zinc-blende AlP in F-43m, Pt on Al's site / DD-RSH-CAM (remark: spin-orbit coupling matters here, and is left out; less sure for a partly filled d or f shell) / ε(+1/0) − Ev: 0.86 eV / Ec − ε(+1/0): 1.62 eV / ε(0/−1) − Ev: 1.29 eV / Ec − ε(0/−1): 1.20 eV
amorphous HfO₂ with 6.7 OH groups/nm², Ti atom (in C9H21O3Ti; bonded to 3 O, and to 2 O of the surface) of the adsorbed product of the step O-H* + Ti(OiPr)4 → O-Ti(OiPr)3* + iPrOH, surface coverage 0.84 nm⁻² / r2SCAN on r2SCAN+rVV10 geometries (remark: one small patch, and a learned potential made the glass; the product may have lower forms) / ground-state Bader charge of Ti: 2.25 e / Q_Bader of Ti (final state, incl. core-hole charge): 2.04 e / ΔN_Bader of the adsorbate (core-hole state minus ground state, overestimates charge transfer): 0.50
PtAl2 in Fm-3m, fluorite-type structure, in shear on (111) along [-1-12], other stresses relaxed / r2SCAN (remark: not checked against measurements; approximate; only a few wavevectors were tested) / ideal strength (true stress, limited by phonon instability): 2.46 GPa / engineering shear strain at which the crystal first becomes unstable: 9.0 %
monoclinic P21/c Hf₀.₅Zr₀.₅O₂ with 3.12% anion-site N doping and 1.56% of O sites vacant for charge compensation, Hf₁₆Zr₁₆O₆₁N₂ SQS supercell, one configuration, matched to the polar phase's (111) plane at -2% biaxial strain, own lowest-energy orientation / r2SCAN (remark: not checked against measurements; the monoclinic phase is strongly distorted) / energy relative to the polar orthorhombic Pca2_1 film: -11.1 meV per formula unit
(101) face of α-cristobalite (SiO₂) bearing 4.9 single silanols (≡Si–OH) per square nanometre, reaction O-Ge(OEt)3* + NH3 → O-Ge(NH2)(OEt)2* + EtOH (co-reactant's ligand exchange; following O-H* + Ge(OEt)4 → O-Ge(OEt)3* + EtOH; the grafted Ge is bonded to one O of the surface), slab area 1.63 nm² per cell / HSE06-D3(BJ)//r2SCAN+rVV10 with a ωB97M-V cluster correction (remark: r2SCAN+rVV10 missed its lab check on barriers; a higher saddle may lie on the way) / activation energy from the adsorbed state: 0.94 eV / energy of the transition state with respect to the infinitely separated reactants: 0.21 eV / reverse barrier from the adsorbed products: 0.53 eV / overall energy barrier including desorption (largest rise from any state to a subsequent one): 1.24 eV
interstitial-type O defect near the boundary of non-crystalline HfO₂ on non-crystalline InGa₃Zn₂O₈, 1.1 Å from interface 1 on the a-InGa₃Zn₂O₈ side, q = +2: 1 Hf + 1 O neighbours, q = -2: 1 Ga + 1 Hf + 1 In neighbours / HSE06 (remark: one site in one model; this method missed its lab check) / Fermi contact coupling of 17O at the atom carrying the most spin, charge state -1: -51.0 MHz
MoSi₂ in I4/mmm, brittle cleavage along a (001) sheet of W solutes occupying Mo lattice sites, C11b structure, W sheet of 2.44 nm⁻² or 1 per 4 primitive surface cells, uncharged cell, fracture plane between atomic layers spaced 1.33 Å, Si outermost on each face / r2SCAN+rVV10 on r2SCAN geometries (remark: not checked against measurements) / rigid ΔW_sep per W atom (doped minus pure crystal): 0.13 eV / rigid-block cohesive strength estimated at the separation of maximum traction in r2SCAN: 36.6 GPa / peak traction change Δσ_max/σ_max,0 relative to the pure crystal (estimated at the r²SCAN peak opening): 0.9 %
reaction Ru(CH2CHCHCH2)(PhEt)* → Ru(PhEt)* + CH2CHCHCH2* on Ru(0001) precovered with 1.3 PhEt per nm², 1.59 nm² cell, PhEt: ethylbenzene / harmonic transition-state theory on RPBE//rev-vdW-DF2 (remark: the barrier may be far too high, as the path may not begin at the reactant's lowest pose; DFT didn't follow the whole path; may be too fast, as any rise to the separated fragments isn't counted) / log₁₀ of the reaction probability per gas-surface collision at 300 °C, without blocking by the layer: -20.3